Simulation summary

formula & case & functional & remark & result \\
\hline
α-cristobalite SiO2(101) surface with 4.9 single silanol groups per nm² & C atom (in C5H12CuNO; bonded to 3 H and N; 2.8 Å above the adsorbate-free surface's top heavy atom) of the adsorbed product of the step O-H* + Cu(dmap)2 → O-Cu(dmap)* + Hdmap (dmap = 1-dimethylamino-2-propoxo), at a coverage of 0.61/nm² & PBEsol ΔSCF on r2SCAN+rVV10 geometries & its lab check passed, but had no case like this; the product may have lower forms & core-level C 1s binding energy (from the vacuum level of the adsorbate-free surface, calibrated to one measured line) 292.25 eV \\
hydroxylated monoclinic HfO2(-111), with 2.3 terminal OH, 2.3 bridging OH and 2.3 H2O per nm² & C atom (bonded to O and 2 C) of intact adsorbed hexafluoroacetylacetone (enol), coverage 0.76 per nm² & PBEsol ΔSCF on r2SCAN+rVV10 geometries & its lab check passed, but had no case like this; at best metastable, as a reacted form is lower; a bond of the surface opens & core-level C 1s binding energy (from the vacuum level of the adsorbate-free surface, calibrated to one measured line) 291.80 eV \\
AlN(0001) with a 3:4 ratio of adsorbed F to top-layer Al & C atom (bonded to 3 H and Al, and to Al of the surface) of intact adsorbed AlMe2Cl, at a coverage of 1.00/nm² & PBEsol ΔSCF on r2SCAN+rVV10 geometries & its lab check passed, but had no case like this; the slab has an unscreened polarization field; the slab's own field lowers the top's lines by roughly 0.55 eV against the substrate's; at best metastable, as a reacted form is lower; a bond of the surface opens & core-level C 1s binding energy (from the vacuum level of the adsorbate-free surface, calibrated to one measured line) 290.31 eV \\
clean Cu(111) & C atom (in CH2; bonded to 2 H, and to 3 Cu of the surface) of the adsorbed product of the step Me* → CH2* + H* (earlier: Me is adsorbed alone), at a coverage of 1.14/nm² & PBEsol ΔSCF on r2SCAN+rVV10 geometries & the product may have lower forms & core-level C 1s binding energy (from the Fermi level, calibrated to one measured line) 282.85 eV \\
bare (10-10) facet of hexagonal wurtzite ZnO & C atom (in C2H5Zn; bonded to 2 H, C and Zn) of the adsorbed product of the step ZnEt2 → ZnEt* + Et*, at a coverage of 0.75/nm² & r2SCAN ΔSCF on r2SCAN+rVV10 geometries & its lab check passed, but had no case like this; the product may have lower forms & core-level C 1s binding energy (from the vacuum level of the adsorbate-free surface, calibrated to one measured line) 289.25 eV \\
hydroxylated α-Al2O3(0001) (15.3 bridging OH/nm²) & C atom (in a molecule with no bond to the surface; bonded to 3 C) of intact adsorbed benzaldehyde, at a coverage of 0.73/nm² & PBEsol ΔSCF on r2SCAN+rVV10 geometries & its lab check passed, but had no case like this; less sure, as electrons probably drifted into a level that the hole pulls down & core-level C 1s binding energy (from the vacuum level of the adsorbate-free surface, calibrated to one measured line) 289.77 eV \\
pristine β-Si3N4(10-10) & C atom (bonded to H and 2 C; one of 5 alike) of intact adsorbed aniline, at a coverage of 0.76/nm² & PBEsol ΔSCF on r2SCAN+rVV10 geometries & its lab check passed, but had no case like this; at best metastable, as a reacted form is lower; a bond of the surface opens; less sure, as electrons probably drifted into a level that the hole pulls down & core-level C 1s binding energy (from the vacuum level of the adsorbate-free surface, calibrated to one measured line) 291.45 eV \\
clean Ir(111) & C atom (in CO; bonded to O, and to Ir of the surface) of the adsorbed product of the step Ni(CO)4 → Ni(CO)3* + CO*, at a coverage of 0.98/nm² & PBEsol ΔSCF on r2SCAN+rVV10 geometries & its lab check passed, but had no case like this; the product may have lower forms & core-level C 1s binding energy (from the Fermi level, calibrated to one measured line) 286.13 eV \\
bare Pt(111) & C atom (bonded to 3 H and Si; one of 3 alike) of intact adsorbed SiMe3(NMe2), coverage 0.94 per nm² & r2SCAN ΔSCF on r2SCAN+rVV10 geometries & its lab check passed, but had no case like this & core-level C 1s binding energy (from the Fermi level, calibrated to one measured line) 283.60 eV \\
bare NiSi(010), in the setting Pnma, whose b is the shortest axis & C atom (in C8H24N4Ta; bonded to 3 H and N; one of 8 alike) of reacted Ta(NMe2)5 (split into C8H24N4Ta (on Ni and Si) and C2H6N (on Ni and Si)), coverage 0.44 per nm² & PBEsol ΔSCF on r2SCAN+rVV10 geometries & its lab check passed, but had no case like this; the thin slab distorts; the surface is metastable, as it has a lower form; other products may be lower; a charge-transfer final state, so the main line may lie higher & core-level C 1s binding energy (from the Fermi level, calibrated to one measured line) 286.33 eV \\
clean Al(111) & C atom (in C4H10AlO; bonded to 3 H and C; one of 2 alike) of the adsorbed product of the step AlMe2(OiPr) → AlMe(OiPr)* + Me*, at a coverage of 0.91/nm² & PBEsol ΔSCF on r2SCAN+rVV10 geometries & its lab check passed, but had no case like this; the product may have lower forms; the hole is probably overscreened in this small cell & core-level C 1s binding energy (from the Fermi level, calibrated to one measured line) 285.46 eV \\
clean W(110) & C atom (in CH3; bonded to 3 H, and to 3 W of the surface; one of 2 alike) of the adsorbed product of the step AlMe2* → AlMe* + Me* (earlier: AlMe3 monomer dissociates at its bond to Me), at a coverage of 0.88/nm² & PBEsol ΔSCF on r2SCAN+rVV10 geometries & its lab check passed, but had no case like this; the product may have lower forms & core-level C 1s binding energy (from the Fermi level, calibrated to one measured line) 284.56 eV \\
hydroxylated anatase TiO2(001), with 4.7 terminal OH per nm² & C atom (in C8H20N2Ti; bonded to 3 H and C; one of 4 alike) of the adsorbed product of the step O-H* + O-Ti(NEt2)3* → (O)2Ti(NEt2)2* + HNEt2 (earlier: Ti(NEt2)4 binds at O-H and loses NEt2 as HNEt2), coverage 0.78 per nm² & PBEsol ΔSCF on r2SCAN+rVV10 geometries & its lab check passed, but had no case like this; the real surface's full reconstruction is left out; the product may have lower forms & core-level C 1s binding energy (from the vacuum level of the adsorbate-free surface, calibrated to one measured line) 290.20 eV \\